Simulation summary

We ran HSE06+D3(BJ) on C8H5ClP4 (P-1) and found that its calculated band gap is 2.1 eV. When Sc4SnSbTe2 (P2/m) is calculated with r²SCAN+D3(BJ)-ATM+SOC, the D(E) averaged from about 0.2 eV below to about 0.2 eV above EF is 0.329 states/eV per atom. When GaMgPd4Zn2 (Cmmm) is calculated with PET-OMat-S (machine-learned potential), the bulk modulus B is 127 GPa. We ran HSE06 hybrid DFT on Be2STe3Zn2 (Pmm2) (under an applied pressure of 1 GPa) and found that its a is 3.991 Å, its unit-cell parameter b is 4.020 Å, its cell parameter along the c axis is 11.39 Å, its density is 5.122 g/cm^3, its average nearest-neighbor distance is 2.417 Å and its shortest Te–neighbor distance in the first coordination shell is 2.429 Å.